Computed values

InGa2Al3As6 (P3m1), +4.5% biaxial strain in the (0001) plane
functional: DFT-HSE06
remark: without LO-TO splitting
highest phonon wavenumber at q = 0 (without LO–TO splitting): 370 cm-1

AuAs (P4/nmm), using the InAs cell parameters
functional: rVV10
remark: without LO-TO splitting
highest phonon wavenumber at q = 0 (without LO–TO splitting): 145 cm-1

KAs4O6I (P6/mmm)
functional: DFT-PBEsol
remark: without LO-TO splitting
highest phonon wavenumber at q = 0 (without LO–TO splitting): 768 cm-1

In4As3Bi (P-43m)
functional: DFT-r2SCAN
remark: without LO-TO splitting
highest phonon wavenumber at q = 0 (without LO–TO splitting): 197 cm-1